crystal & space group & system & method & remark & electron band mass [m_0] \\
\hline
tetragonal ordered Sn0.5Ge0.5S2 & #88 & - & PBE+D3(BJ) & - & 0.20 \\
rhombohedral LuYSe2F2 & #166 & - & r2SCAN+SOC & - & 0.53 \\
3R-MoS2 & - & isolated sheet, 5 layers & PBE+D3(BJ) & - & 0.73 \\
HfSnGeSiO8 & C2 & - & mBJ & - & 0.45 \\
monoclinic ordered PbS0.8Se0.2 & #12 & - & DFT-LDA & doubtful: the gap is so narrow that the bands may be inverted & 0.12 \\
PbS & - & isolated sheet & revTPSS & - & 0.16 \\
InTe & R3m & sheet, 2 layers & PBE+D3(BJ) & doubtful & 0.12 \\
rock-salt NaBr & Fm-3m & - & r2SCAN meta-GGA & - & 0.33 \\